Computed values

(111) face of bare palladium, ordered monolayer of the carboxylic acid C5H10O2 (R-COOH → RCOO* + ½ H2, R = butyl), molecular coverage 4.36 nm⁻², 2 per periodic cell by optB88-vdW on rev-vdW-DF2 geometries (remark: not checked against measurements; r2SCAN+rVV10's magnetism here may be an artefact; noisy by about 0.05 eV) → work function of the unfunctionalized surface 5.57 eV
Ga_As near the HfO2/GaAs(110) interface, interface 1, upper (110) surface of GaAs adjoining HfO2: site 3.1 Å within GaAs, bonded to 4 Ga by DFT-HSE06 (remark: one site in one model; includes a wider rearrangement of the stack; not converged with the cell's size; this method missed its lab check) → effective correlation energy U_eff at charge state +1 -0.10 eV
h-BN (space group P63/mmc), Al on B's site, net spin 1 μB at charge -1 and 0 μB at charge -2 by DD-r²SCAN + one-dimensional multiphonon theory with HSE06 coupling (remark: one charge is never the lowest (negative U); the repulsion is overstated; such values missed their lab check badly, and real capture can be far faster) → direct nonradiative multiphonon electron capture cross section at T = 300 K, initial charge state -1 5.5e-19 cm²
reaction Rh(C2H4)2(acac)* → Rh(C2H4)(acac)* + C2H4* on Rh(111) precovered with 10.2 Si per nm², 1.57 nm² cell, acac: acetylacetonate by harmonic transition-state theory on rev-vdW-DF2 (remark: this method missed its lab check on clean surfaces' barriers; the surface itself rearranges; a bond is so stretched that an adsorbate may be little more than its pieces; an adsorbed state may be short-lived; no saddle was found on the path; may be too fast, as any rise to the separated fragments isn't counted; further bonds break past the saddle) → base-10 logarithm of the forward reaction rate constant in s⁻¹ at 200 °C 9.3, base-10 logarithm of the forward reaction rate constant in s⁻¹ at 300 °C 10.5, base-10 logarithm of the forward reaction rate constant in s⁻¹ at 400 °C 11.5
bare TiC(100), ordered monolayer of the thiol C12H26S (R-SH → RS* + ½ H2, R = dodecyl), 3.57 molecules per nm², 1 per cell by r²SCAN+rVV10 on rev-vdW-DF2 geometries (remark: not checked against measurements) → SAM formation energy per molecule vs the unfunctionalized surface and gas-phase precursor (negative if exothermic) -1.91 eV, work function of the unfunctionalized surface 4.56 eV
alpha-quartz silica, zirconium-vacancy pair (Zr_Si–V_O), total magnetization (μB): 1 for q = +1, 0 for q = 0 by DFT-HSE06 (remark: one charge is never the lowest (negative U); such values missed their lab check) → emission FWHM at 0 K for electron capture in charge state +1 0.71 eV, full width at half maximum of the emission band at 0 K for hole capture at charge 0 0.67 eV
TiC/o-Hf0.5Zr0.5O2/TiC stack in short circuit ((001)-oriented Pca2_1 film, Ti-terminated (111) electrodes), 8 cation planes thick, ordered alloy, rock-salt TiC strained to fit the film, abrupt single-domain model, polarization counted from cubic fluorite, polarized from bottom to top, with one O moved from the film's outermost layer into the electrode at the top interface, one per 79 Å², neutral cell by RPBE on r²SCAN+rVV10 geometries (remark: the same calculation in r2SCAN+rVV10 missed its lab check; an electrode reconstructed; the defect may be spread over several sites; the film became distorted at an interface) → energy to remove that O from the film and insert it into the electrode 0.17 eV
amorphous In-Zn oxide (In:Zn = 1:2), In atom (bonded to 6 O; 3.73 Å from the defect) at an O vacancy with one H 2.5 Å away (charge -1; as H on metal; the missing O was bonded to 1 In and 3 Zn; the metals nearest to the vacant site are In at 1.6 Å, Zn at 1.8 Å, Zn at 1.8 Å, Zn at 2.1 Å and In at 3.4 Å) by LAK on r²SCAN geometries (remark: such values missed their lab check, which had only other elements; a learned potential made the glass; it may ionize in a larger cell; metals trap two of the electrons, and in HSE06 such forms are almost never as stable as charge +1) → ¹¹⁵In NMR quadrupolar coupling parameter C_Q -140 MHz
cubic silicon carbide (space group F-43m), In on Si's site at the C core of the 90° Shockley partial, Burgers vector 1/6⟨112⟩, line along ⟨110⟩, glide plane (111), core structure: glide set, with the double-period reconstruction, one defect per 12.3 Å of line by DFT-r2SCAN → shortest interatomic distance from In in the bulk crystal (charge state -1) 2.12 Å, Löwdin partial charge of In in the bulk for the -1 charge state 0.66 e
adsorbed AlI4 on the Al-terminated ZrAl3(110) slab in the D0₂₃ structure by rev-vdW-DF2 (remark: some starts fell apart, so it may be short-lived) → q_Bader(ads) -0.77 e, work function change upon adsorption at one adsorbate per 1.47 nm² 0.41 eV, largest harmonic frequency of the adsorbed species 365 1/cm
amorphous In-Ga-Zn-O (In:Ga:Zn = 2:1:2), O atom (bonded to 1 In, 1 Ga and 1 Zn; 3.33 Å from the defect) at an O vacancy (charge 0; the missing O was bonded to 1 In and 3 Zn; nearest metals Zn at 1.5 Å, In at 1.9 Å, Zn at 2.3 Å, Zn at 2.5 Å and Zn at 3.7 Å) by HSE06 on r²SCAN geometries (remark: such values missed their lab check; a learned potential made the glass) → ¹⁷O C_Q 5.38 MHz
silylation channel of the gas-phase YCl3 + SiHCl3 reaction leading to Y(SiCl3)Cl2 + HCl by PW6B95-D3(BJ)//ωB97X-D3(BJ) (remark: not checked against measurements; a species has a lower isomer; an atom bridges the metal and another atom in the product) → reaction enthalpy ΔHr (298 K) 141.5 kJ mol⁻¹
silylation channel of the gas-phase GaF3 + SiHCl3 reaction leading to Ga(SiCl3)F2 + HF by transition-state theory with Eckart tunneling on ωB97M-V//ωB97X-D3(BJ) (remark: not checked against measurements) → base-10 logarithm of the limiting high-pressure rate constant k∞ in cm³ molecule⁻¹ s⁻¹ at 100 °C -32.4, base-10 logarithm of the limiting high-pressure rate constant k∞ in cm³ molecule⁻¹ s⁻¹ at 200 °C -28.6, base-10 logarithm of the limiting high-pressure rate constant k∞ in cm³ molecule⁻¹ s⁻¹ at 300 °C -26.1, base-10 logarithm of the limiting high-pressure rate constant k∞ in cm³ molecule⁻¹ s⁻¹ at 400 °C -24.3
Si(111), with one OH on each top Si atom, reaction O-H* + Ti(NMe2)4 → O-Ti(NMe2)3* + HNMe2 (first ligand exchange), periodic cell with a 1.15 nm² cross section by rev-vdW-DF2//r²SCAN+rVV10 (remark: r2SCAN+rVV10 missed its lab check on barriers; the saddle may be that of another motion) → activation energy (from an intermediate) 0.10 eV, ΔE‡ relative to separated reactants -0.79 eV, reverse activation barrier Ea,r with respect to the adsorbed products 0.96 eV, effective activation barrier E_eff (maximum height of any state above any preceding state, desorption included) 0.49 eV
reaction AlH3(N(CH3)3)* → AlH2(N(CH3)3)* + H* on Al/Co-terminated CoAl(110) precovered with 6.6 Cl per nm², simulation cell of 0.91 nm² in the surface plane by harmonic transition-state theory on r²SCAN+rVV10//rev-vdW-DF2 (remark: the same calculation in rev-vdW-DF2 missed its lab check on clean surfaces' barriers; the energy of spin polarization is rev-vdW-DF2's; the layer rearranges into a higher form than its reference, and a lower one may exist; the slab's lower magnetic state isn't used; may be too fast, as any rise to the separated fragments isn't counted) → log₁₀ of the reaction probability per gas-surface collision at 300 °C, without blocking by the layer 0.0
2H-molybdenum disulphide (space group P63/mmc), carbon-rhenium pair (C_S–Re_Mo), 2H polytype, at the measured lattice, charge -1, Cs symmetry, local vibrational mode: the 2nd highest of 3 by DFT-r2SCAN → proportion of the vibrational mode's kinetic energy localised on the carbon of the defect 0.94, vibration angle of the defect's C atom with respect to the c-axis 88 degrees
unpassivated clean GaN(10-10) surface, reaction GeH4(g) → GeH3* + H* (dissociative adsorption; GeH3 goes to the N atom and H to the Ga atom) at two top atoms that face each other across a trough (bare Ga and bare N), 1.32 nm² slab cell by r²SCAN+rVV10 → zero-point energy correction to the activation energy from the adsorbed state -0.02 eV, ZPE contribution to the saddle-point energy relative to the separated reactants 0.01 eV, zero-point energy correction to the adsorption energy before reaction 0.03 eV, change in zero-point energy from the separated reactants to the product 0.04 eV
the aqueous cleavage of the Si-Ge bond of SiH2(GeH3)-GeH3 (a cluster model of SiGe) by HF2⁻, 4 further explicit waters, etchant at 1 mol/L, associative path by ωB97M-V/SMD//B3LYP-D4 (remark: this method missed its lab check; no saddle was found, so a constrained structure stands in for it; in ωB97M-V/SMD it lies below a neighboring minimum, so is no barrier from that side) → G(TS2) − G(separated reactants) for the Si–Ge bond-breaking step at 25 °C 73.9 kJ mol⁻¹
gas-phase dissociative ionization e⁻ + Si(NH2)(NMe2)2 → Si(NH2)(NMe2) + NMe2⁺ (rearranged) + 2 e⁻ by PBE0-D3(BJ)//ωB97X-D3(BJ) (remark: not checked against measurements) → thermochemical threshold at 0 K 7.78 eV
complex formation equilibrium [Al(H2O)6]³⁺ + C8H4O4²⁻ ⇄ [Al(C8H4O4)(H2O)4]⁺ + 2 H2O in aqueous medium, ligand, in any protonation state: phthalate by PBE0-D3(BJ)/SMD//B3LYP-D4 with no outer waters (remark: the same calculation in ωB97M-V/SMD missed its lab check; the method's mean absolute error on like measurements is 10.0 log units) → log10 of the association constant at 25 °C 21.8
cubic germanium (space group Fd-3m), Mn on Ge's site at the Lomer edge dislocation, Burgers vector 1/2⟨110⟩, line along ⟨110⟩, glide plane (001), core structure: 5/7 ring, one defect per 16.1 Å of line by DFT-r2SCAN (remark: the crystal between the cell's cores is strongly sheared) → Mn nearest-neighbour distance at the dislocation core (q = -2) 2.56 Å, net atomic charge of Mn at the dislocation core from Löwdin population analysis, charge state -2 1.06 e, m_Hirshfeld(Mn) at the dislocation core, q = -2 4.44 μ_B, lowest-energy site to core center distance (q = -2) 2.7 Å, excess Voronoi volume, in the undecorated dislocation core, of the lowest-energy site for defect charge -2 22.3 %
monoclinic ZrO2 (space group P21/c), Cl on O's site next to Mg on Zr's site, charge -2, spin 1/2, on the O site with 3 Zr at a mean 2.09 Å, about C1 symmetry, nucleus: Zr with 7 O at 2.04 to 2.30 Å, 5.63 Å from the atom with the most spin by r²SCAN on HSE06 geometries → Voronoi spin population of the atom 0.009 electrons
third transition state in the aqueous cleavage of the Si-O bond of SiF3-OHf(OH)3 (a cluster model of a silicate of Hf) by water (helped by H3PO4), 3 further explicit waters, etchant at 1 mol/L, associative path; at this point: Si-O forms by ωB97M-V/SMD//B3LYP-D4 → WBI(Si–O_leaving) 0.53, IAO charge on the central Si atom 2.01 e, intrinsic atomic orbital (IAO) charge of the departing oxygen -0.84 e, Si-O Wiberg bond order (forming bond) 0.04
L10 TiAl(101) / 7.2 F atoms per nm² / L10 TiAl(101) junction, layers listed bottom to top, parallel close-packed rows, the two electrodes aligned by PBEsol + Landauer transport (remark: the same calculation in r2SCAN missed its lab check on sharp joins of pure metals; an idealized interface; its magnetic state is unsure) → area-specific resistance 2.49 fΩ m², R̄ 68.4 %, Landauer–Büttiker conductance per unit area 0.2747 ×10¹⁵ S/m²
V_As–F complex near the Al2O3/cation-terminated In0.5Ga0.5As(001) interface, In0.5Ga0.5As side, 4.9 Å from interface 1, i.e. the upper (001) face of In0.5Ga0.5As with cation termination meeting Al2O3 by DFT-r2SCAN (remark: one site in one model; shallow levels aren't counted; includes a wider rearrangement of the stack) → charge state with minimum formation energy at the In0.5Ga0.5As VBM 2 e, q(EF = E_CBM), In0.5Ga0.5As 0.00 e
rutile TiO2 supercell (16 formula units) with 1 V substituting for Ti and 1 N for O, lowest-energy configuration in the search, zero-stress geometry, symmetry Cm, a ≤ b along the parent rutile axes by r²SCAN+rVV10 (remark: not checked against measurements; the cell is polar, so this may be a frozen ferroelectric's response; undoped rutile TiO2 comes out much too soft; includes local shifts around the defects) → ionic dipole moment per unit volume from formal charges 11.9 μC/cm2
the gas-phase ligand exchange TiH3Cl + SiH4 → TiH4 + SiH3Cl by transition-state theory with Eckart tunneling on ωB97M-V//ωB97X-D3(BJ) (remark: not checked against measurements) → base-10 logarithm of the high-pressure-limit probability of reaction per collision at 100 °C -17.6, base-10 logarithm of the high-pressure-limit probability of reaction per collision at 200 °C -14.5, base-10 logarithm of the high-pressure-limit probability of reaction per collision at 300 °C -12.6, base-10 logarithm of the high-pressure-limit probability of reaction per collision at 400 °C -11.2
theta-aluminum oxide (space group C2/m), manganese interstitial defect, lowest-energy structure on the migration pathway by DFT-PBEsol (remark: the supercell may bias an open shell's anisotropy; not checked against measurements) → minimum principal component of the elastic dipole tensor, charge state +2, Fermi level at the valence band maximum (positive for expansion) 5.5 eV, elastic dipole P_mid (intermediate eigenvalue, positive for outward expansion of the crystal), charge +2, EF = VBM 19.6 eV, maximum eigenvalue of the elastic dipole tensor Pij for q = +2 and EF = E_VBM (positive = expansive) 30.5 eV
an O vacancy in amorphous In-Ti oxide (In:Ti = 5:1), Fermi level at the conduction band minimum, against ½O2 by DFT-r2SCAN (remark: a learned potential made the glass; not checked against measurements; single trapped electrons weren't searched, and may be lower in hybrids; some of its traps are shallow in r2SCAN, and may ionise in a larger cell) → standard deviation of the site-dependent formation energy for the charge state q = 0 0.61 eV
the product complex of the gas-phase abstraction RhH(PF3)4 + O → Rh(PF3)4 + OH, triplet by PW6B95-D3(BJ)//ωB97X-D3(BJ) (remark: not checked against measurements) → enthalpy minus the summed enthalpies of the isolated reactants, all at 298 K -130.6 kJ mol⁻¹
platinum interstitial in amorphous TaC, initial guess: largest voids, structure relaxed, mean across sites by DFT-r2SCAN (remark: a learned potential made the glass) → Bader effective charge of Pt at its stable site, positive for electron loss -0.57 e, Bader atomic volume of Pt in the relaxed resting position 18.5 Å3, Pt magnetic moment at the energy minimum 0 μ_B, separation of the platinum atom from its closest neighbor in the relaxed state 2.14 Å
polar orthorhombic (Pca21) HfO2 with Eu on 12.5% of the cation sites and compensating vacancies on 3.12% of the O sites, 0 GPa, one Hf28Eu4O62 quasirandom supercell, spatially uniform +P to −P switching, cross-plane oxygen motion through Pbcm by r²SCAN+rVV10 (remark: not checked against measurements) → energy barrier to polarisation reversal, ΔEb 177.4 meV per formula unit, ΔE between final and initial polarization states, E_final − E_initial, with dopants kept on their original sites 27.2 meV per formula unit, spontaneous polarization Ps (half the switched charge along c) 69.2 μC/cm2